the gas-phase reaction [Mg(NHtBu)2]2 → 2 Mg(NHtBu)2 by ωB97M(2)//PBE0-D3(BJ) (remark: not checked against measurements) → dissociation enthalpy (T = 298 K) 255.1 kJ mol⁻¹
amorphous oxide of In and Zn in the atomic ratio 1:3, Zn atom (bonded to 4 O at 1.94 to 2.02 Å), melt-quench model no. 1, without defects by r2SCAN with semicore states (remark: such values missed their lab check; a learned potential made the glass) → ⁶⁷Zn quadrupolar coupling constant C_Q 16.4 MHz
hydroxylated w-ZnO(0001) with a bridging OH coverage of 5.6 nm⁻², surface O atom (bonded to H and 2 Zn; accepting an H bond from O; 0.2 Å above the adsorbate-free surface's top heavy atom) beside the adsorbed product of the step O-H* + GaMe3 → O-GaMe2* + CH4, θ = 0.92 nm⁻² by HSE06 ΔSCF on r2SCAN+rVV10 geometries (remark: its lab check passed, but had no case like this; the slab has an unscreened polarization field; the slab's own field lowers the top's lines by roughly 0.2 eV against the substrate's; the product may have lower forms) → O 1s core-electron binding energy (CEBE) from the adsorbate-free substrate's vacuum level on a scale anchored to one measured line 534.40 eV, oxygen 1s core-electron binding energy shift (ΔCEBE) from the same level in the substrate 1.29 eV
gas-phase dissociation SnCl2(OMe) → SnCl2 + OCH3 by CCSD(T)//ωB97X-D3(BJ) (remark: not checked against measurements) → dissociation energy at 0 K 1.35 eV
gas-phase EI fragmentation (SiCl3)2O + e⁻ → [SiCl3OSiCl2]⁺ (rearrangement ion) + Cl + 2e⁻, parent molecule: hexachlorodisiloxane by r2SCAN-D4//ωB97X-D3(BJ) (remark: not checked against measurements) → 0 K thermochemical limit for the reaction 11.92 eV
CpH adsorbed on Si-terminated CoSi2(111) by detailed balance with unit sticking on optB88-vdW//rev-vdW-DF2 (remark: the same calculation in rev-vdW-DF2 missed its lab check on binding energies) → log10 k_des(200 °C) in s⁻¹ 9.2, log10 k_des(300 °C) in s⁻¹ 10.8, log10 k_des(400 °C) in s⁻¹ 11.9
clean (001) surface of GaAs in the β2(2×4) structure, reaction H2S(g) → SH* + H* (dissociative adsorption; SH goes to the Ga atom and H to the As atom) at a threefold atom at the trench's edge and the dimer atom that it bears (bare Ga and bare As), 2.55 nm² supercell by rev-vdW-DF2//r2SCAN+rVV10 (remark: not checked against measurements) → adsorption energy prior to reaction, negative for binding -0.66 eV, reaction energy from separated reactants to product -0.85 eV
2×1-reconstructed Si(001), otherwise H-terminated, reaction SiH3CH3(g) → SiH2CH3* + H* (dissociative adsorption) at the two atoms of one dimer (bare Si and bare Si), 2.36 nm² supercell by transition-state theory on HSE06-D3(BJ)//r2SCAN+rVV10 (remark: r2SCAN+rVV10 missed its lab check on barriers) → lg(r/s⁻¹) per free surface site, gas → TS, 1 Torr, 400 °C 3.7, lg(r/s⁻¹) per free surface site, gas → TS, 1 Torr, 600 °C 3.3, lg(r/s⁻¹) per free surface site, gas → TS, 1 Torr, 800 °C 3.0, lg(r/s⁻¹) per free surface site, gas → TS, 1 Torr, 1000 °C 2.9, lg(k/s⁻¹), adsorbed state → TS, at 400 °C 10.3, lg(k/s⁻¹), adsorbed state → TS, at 600 °C 10.7
vacuum-separated HfO2 (-101) slab containing 8 cation layers and constructed from the monoclinic structure (space group P21/c), adsorbate-free (1 × 2) surface unit cell by PBEsol on r2SCAN+rVV10 geometries (remark: not checked against measurements) → surface energy per unit area (mean of both faces) 1.50 J/m2, E − E(bulk monoclinic P21/c) 405.1 meV per cation, abs. face-to-face vacuum-level offset 0.00 eV
surface reaction SiH2N(CH3)2* → SiHN(CH3)2* + H* on the Si-terminated PtSi(011) surface (axes b < a < c) by RPBE//rev-vdW-DF2 → E_TS − E_IS, with the adsorbed reactant as initial state 0.97 eV
amorphous Si3N4 with 4.3 NH2 and 4.3 NH per nm², carrying the product of Ru(dmbd)(CO)3 → Ru(dmbd)(CO)2* + CO, reaction Ru(dmbd)(CO)2* + H2 → Ru(dmbd)(CO)(H2)* + CO (with the co-reactant's H-H bond parted), 1.16 nm² supercell, gas pressure 10 Pa by transition-state theory on optB88-vdW//r2SCAN+rVV10 (remark: not checked against measurements; its edge-sharing tetrahedra may be unusually reactive; one patch of a glass that a learned potential made; the ligand could probably leave far faster unaided; the slab has a lower form; with estimated vibrations) → log10 of the net rate per site in s⁻¹ at 150 °C, for this reaction in the absence of competing ones -21.5, log10 of the net rate per site in s⁻¹ at 250 °C, for this reaction in the absence of competing ones -16.9, log10 of the net rate per site in s⁻¹ at 350 °C, for this reaction in the absence of competing ones -13.8, log10 of the net rate per site in s⁻¹ at 450 °C, for this reaction in the absence of competing ones -11.5
a 5-atom Cu cluster on bare hexagonal La2O3(0001), lowest flat-lying form by r2SCAN+rVV10 → shortest Cu-Cu distance in the cluster 2.34 Å, shortest adsorbate–O(surface) distance 1.96 Å, net Bader charge of the cluster 0.04 e, net Hirshfeld spin moment of the cluster 0.6 μB, cluster–support adhesion energy, E_adh (gas-phase cluster fixed in the adsorbed geometry as reference, positive for binding) 4.38 eV
orthorhombic antimony selenide (space group Pnma, orthorhombic), B atom occupying a Sb lattice site, 4c Wyckoff site, 6 Se neighbors at an average of 2.95 Å, chemical potentials referenced to the elemental phases (Δμ_i = 0) by rev-vdW-DF2 with HSE06 band edges (remark: not checked against measurements) → formation energy (E_F = E_g/2) 1.28 eV, energetically most favorable charge state, Fermi level halfway between VBM and CBM 0.00 e
the gas-phase dissociative ionization e⁻ + SeBr(NH2) → SeBr⁺ + NH2 + 2 e⁻ by r2SCAN-D4//ωB97X-D3(BJ) (remark: not checked against measurements) → 0 K thermochemical limit for the reaction 11.43 eV
Mo(CH3)Cl3 adsorbed on Mo(111) by RPBE//rev-vdW-DF2 (remark: the same calculation in rev-vdW-DF2 missed its lab check; some starts fell apart, so it may be short-lived) → E_form using solid Mo and CH4, HCl and H2 gases as references -3.61 eV
IGZO (space group P2/m, monoclinic), defect pair of F in an interstitial position and F in an interstitial position, Ga and Zn ordered in rows, charge -2, on the O site with 2 Ga at 1.90 Å and 2 Zn at 1.99 to 2.34 Å, atom: F with 2 Ga at 1.91 to 1.96 Å, 1 Zn at 2.23 Å and 3 O at 2.41 to 2.46 Å, part of the defect by PBEsol ΔSCF on r2SCAN geometries (remark: such values missed their lab check, which had only other elements) → F 1s binding energy minus that of fluorine substituting for oxygen in charge state +1 -1.70 eV